PET-OMat-S (machine-learned potential) run on HfZrMo2N4 in Cm finished: ΔEf = -1.0 eV/atom
GGA-PBEsol run on Mg6SSe5 in R3 finished: ΔEf = -1.3 eV/atom